m-HfO2 (111) slab in vacuum (P21/c, 8 cation layers), 4 O replaced by 2 F apiece on each surface per 49 Å² cell
functional: PBEsol on r2SCAN+rVV10 geometries
remark: not checked against measurements
γ_surf (mean of both faces, relative to the crystal and free HF and H2O at 0 K): -0.6 J/m²
E_rel w.r.t. bulk monoclinic P21/c, HF(g) and H2O(g) at 0 K: -122.0 meV per cation
oxygen-to-fluorine substitution energy of the bare film per O replaced by 2 F (reactant HF, byproduct H2O, negative if favorable): -1.550 eV
unsigned vacuum potential jump ΔV_vac between opposite faces: 0.00 eV

free-standing ZrO2 slab (parent phase: antipolar orthorhombic Pbca, orientation: (100), cation layers: 7), clean slab, indexed to a 10.1 × 5.3 × 5.1 Å bulk cell
functional: r2SCAN on r2SCAN+rVV10 geometries
remark: not checked against measurements
γ_surf (mean of both faces): 1.9 J/m²
ΔE vs. bulk monoclinic (P21/c): 498.4 meV per cation
parent bulk phase energy with the monoclinic (P21/c) bulk set to zero: 39.8 meV per cation
unsigned vacuum potential jump ΔV_vac between opposite faces: 0.12 eV

m-Hf0.5Zr0.5O2 (-101) slab in vacuum (P21/c, 8 cation layers), alternating Hf and Zr planes, 3 O adsorbed as peroxide on each surface per 35 Å² cell
functional: r2SCAN on r2SCAN+rVV10 geometries
remark: not checked against measurements
γ_surf (mean of both faces, relative to the crystal and free O2 at 0 K): 2.2 J/m²
energy measured from the monoclinic (P21/c) bulk and a reservoir of free O2 at 0 K: 602.2 meV per cation
energy change on O2 uptake by the bare film to form peroxide, per oxygen atom added (negative if favored): 0.492 eV
unsigned vacuum potential jump ΔV_vac between opposite faces: 0.00 eV